Calculated properties

* V2PtC (P63/mmc): DFT-r2SCAN bulk modulus B0 259 GPa
* B2O3 (P-62c): r2SCANh theoretical Eg 8.1 eV; vs measured: B2O3 (amorphous): optical gap = 7.2 eV (UV absorption edge)
* tetragonal Ga2 S3 (I-42d, #122): DD-RSH-CAM with spin-orbit coupling theoretical bandgap difference (lowest direct − fundamental, DD-RSH-CAM) 0.00 eV
* Ta4W18SbP (P4mm): DFT-PBEsol bulk modulus B0 259 GPa
* LiBaAl3N4 (P42/m): DFT-r2SCAN electronic dielectric permittivity εel (r2SCAN meta-GGA) 4.97
* hexagonal Al1 N2 Sn2 Ti4 (P-6m2, #187): DFT-r2SCAN bulk modulus B0 129 GPa
* Cs4ZnSe3 (P21/m), (001) surface: r2SCAN+rVV10 surface energy γ 0.2 J m-2
* tetragonal Se1 Zr3 (P4/nmm, #129): DFT-r2SCAN ρ 6.64 g cm⁻³, formation energy with respect to competing phases 92 meV per atom, energy of cohesion 5.59 eV/atom, electronic DOS g(EF) 0.92 per eV per atom